DFT results

We ran DFT-r2SCAN on ordered Sc0.25Al0.75N in R3m, rhombohedral ((0001) biaxial strain, ε = +0.75%) and found that its V/N is 12 A^3/atom.
When ZnAl2O4 spinel in Fd-3m, cubic (uniaxial strain ∥ [110]: -0.75%) is calculated with WC, the strain energy is 0.449 meV per atom and the uniaxial stress (tension positive) is -2.046 GPa.
We ran DFT-r2SCAN on Na2LaBiSeS3 in Pm, monoclinic and found that its average nearest-neighbor distance around S (CN = 6) is 2.932 Å and its average nearest-neighbor distance around Se (CN = 6) is 2.983 Å.
When RbCdTlCl6 in P312, trigonal (in the unit cell of CsCdTlCl6) is calculated with DFT-HSE06, the theoretical Eg (direct) is 3.716 eV.